DFT results

- wurtzite aluminium nitride (P6$_{3}$mc, no. 186), Zn$_\text{Al}$–Ca$_\text{Al}$, charge +1, spin 3/2, about Cs symmetry, nucleus: Al with 4 N at 1.86 to 1.90 Å, 1.9 Å from the atom with the most spin, mean of 2 alike, the lower in isotropic coupling's size of 2 such: PBEsol on HSE06 geometries (remark: a state with opposed spins is lower; the ground state is unsure; the isotropic part lacks core polarization) isotropic component of the aluminum-27 hyperfine interaction -5.97 MHz, b(²⁷Al) = (A$_{∥}$ − A$_{iso}$)/2 0.19 MHz